Simulation summary

r2SCAN on HSE06 geometries predicts that Ti on Zr's site next to interstitial O in monoclinic ZrO2 (space group P21/c) (charge -1, spin 1/2, about C1 symmetry, nucleus: O with 2 O at 2.04 to 2.34 Å and 3 Zr at 2.13 to 2.32 Å, part of the defect and with the most spin) (remark: this charge is never the stable one; in a test radical the isotropic part was over 25% off the all-electron value) has a ¹⁷O isotropic hyperfine coupling constant of -88.5 MHz and a uniaxial hyperfine constant b of the oxygen-17 nucleus (A∥ = a + 2b) of -91.5 MHz.

PBEsol on HSE06 geometries predicts that the Si-N pair (Si<sub>Hf</sub>–N<sub>O</sub>) in HfSiO<sub>4</sub> (space group I4<sub>1</sub>/amd, #141) (charge -2, spin 1/2, about C1 symmetry, nucleus: O with 2 Si at 1.64 to 1.77 Å and 1 Hf at 2.31 Å, 1.77 Å from the atom with the most spin) has a ¹⁷O isotropic hyperfine coupling constant of -83.4 MHz, a uniaxial hyperfine constant b of the oxygen-17 nucleus (A∥ = a + 2b) of -7.03 MHz, a ¹⁷O quadrupole coupling constant of -4.26 MHz and a spin density integrated over the atom's Voronoi cell of 0.052 electrons.

DD-PBE0 on HSE06 geometries predicts that the Zr-Si pair (Zr<sub>Hf</sub>–Si<sub>Hf</sub>) in polar orthorhombic HfO<sub>2</sub> (space group Pca2<sub>1</sub>, #29) (charge -1, spin 1/2, about C1 symmetry, nucleus: O with 3 Hf at 2.08 to 2.14 Å, 2.61 Å from the atom with the most spin) (remark: the electron may be partly the host's own) has a ¹⁷O isotropic hyperfine coupling constant of -48.1 MHz, a uniaxial hyperfine constant b of the oxygen-17 nucleus (A∥ = a + 2b) of -5.07 MHz, a ¹⁷O quadrupole coupling constant of -1.23 MHz and a spin density integrated over the atom's Voronoi cell of 0.051 electrons.

PBEsol on HSE06 geometries predicts that a substitutional Re impurity at the Mg site (Re<sub>Mg</sub>) in rocksalt MgO (charge +2, spin 3/2, about Oh symmetry, nucleus: O with 1 Re at 2.04 Å and 5 Mg at 2.15 to 2.22 Å, 2.04 Å from the atom with the most spin, mean of 6 alike) has a ¹⁷O isotropic hyperfine coupling constant of -0.58 MHz, a uniaxial hyperfine constant b of the oxygen-17 nucleus (A∥ = a + 2b) of 3.27 MHz, a ¹⁷O quadrupole coupling constant of -2.86 MHz and a spin density integrated over the atom's Voronoi cell of 0.134 electrons.

HSE06 hybrid DFT predicts that the vacancy-Hf pair (V<sub>Al</sub>–Hf<sub>Al</sub>) in theta-Al<sub>2</sub>O<sub>3</sub> (charge +1, spin 3/2, on the Al site with 4 O at a mean 1.77 Å and the Al site with 4 O at a mean 1.77 Å, about Cs symmetry, nucleus: O with 3 Al at 1.76 to 1.89 Å, 2.46 Å from the atom with the most spin, mean of 2 alike) (remark: the ground state is unsure) has a ¹⁷O isotropic hyperfine coupling constant of -9.32 MHz, a uniaxial hyperfine constant b of the oxygen-17 nucleus (A∥ = a + 2b) of -6.08 MHz, a ¹⁷O quadrupole coupling constant of 1.83 MHz, an EFG asymmetry parameter η of 0.63, a spin density integrated over the atom's Voronoi cell of 0.101 electrons and a net s-electron spin within the atom's projector augmented-wave sphere of 0.004 electrons.

PBEsol on HSE06 geometries gives a substitutional Ca impurity at the Sn site (Ca<sub>Sn</sub>) in rutile SnO<sub>2</sub> (space group P4<sub>2</sub>/mnm, #136) (charge +1, spin 3/2, about Cs symmetry, nucleus: O with 2 Sn at 2.13 to 2.14 Å and 1 Ca at 2.32 Å, with the most spin, mean of 3 alike) (remark: the ground state is unsure; not a gapped ground state in this method) a ¹⁷O isotropic hyperfine coupling constant of -6.37 MHz, a uniaxial hyperfine constant b of the oxygen-17 nucleus (A∥ = a + 2b) of -26.7 MHz, a ¹⁷O quadrupole coupling constant of -6.49 MHz and a spin density integrated over the atom's Voronoi cell of 0.556 electrons.

PBEsol on HSE06 geometries gives the Cu-Hf pair (Cu<sub>i</sub>–Hf<sub>Si</sub>) in α-quartz SiO<sub>2</sub> (space group P3<sub>2</sub>21, #154) (charge +2, spin 1/2, about C1 symmetry, nucleus: O with 1 Si at 1.65 Å, 1 Hf at 2.00 Å and 1 Cu at 2.08 Å, 2.08 Å from the atom with the most spin) a ¹⁷O isotropic hyperfine coupling constant of -32.5 MHz, a uniaxial hyperfine constant b of the oxygen-17 nucleus (A∥ = a + 2b) of -14.0 MHz, a ¹⁷O quadrupole coupling constant of 3.77 MHz and a spin density integrated over the atom's Voronoi cell of 0.082 electrons.

DD-PBE0 on HSE06 geometries gives the W-Al pair (W<sub>Hf</sub>–Al<sub>Zr</sub>) in ordered Hf<sub>0.5</sub>Zr<sub>0.5</sub>O<sub>2</sub> (space group Pc, #7) (polar orthorhombic phase, Hf and Zr in alternate (001) planes, charge -1, spin 1, about C1 symmetry, nucleus: O with 1 W at 2.10 Å, 2 Zr at 2.15 to 2.27 Å and 1 Hf at 2.25 Å, 2.1 Å from the atom with the most spin) a ¹⁷O isotropic hyperfine coupling constant of 1.14 MHz, a uniaxial hyperfine constant b of the oxygen-17 nucleus (A∥ = a + 2b) of 1.90 MHz and a spin density integrated over the atom's Voronoi cell of 0.062 electrons.